Within r2SCAN, Ti on the In site (Ti_In) in indium nitride (q = +1) is found to have an on-site force constant of Ti (softest direction) of 22.2 eV/Å², an on-site force constant of Ti (intermediate direction) of 23.0 eV/Å² and an on-site force constant of Ti (stiffest direction) of 23.0 eV/Å².